Computed values

compound & system & functional & remark & band position (harmonic approximation) [1/cm] \\
\hline
α-cristobalite SiO2(101) with 4.9 single silanols per nm² & band of the C-H stretch of CH2 bonded to C and N (the lower in wavenumber of 2 such; one mode per cell) at the reacting site before the step O-Hf(NEtMe)(OH)2* + H2O → O-Hf(OH)3* + HNEtMe (earlier: Hf(NEtMe)4 binds at O-H and loses NEtMe as HNEtMe, then H2O replaces the grafted group's NEtMe with OH, releasing HNEtMe (twice)), 1.6 nm² cell & rev-vdW-DF2 & such values missed their lab check in r2SCAN+rVV10 & 2872 \\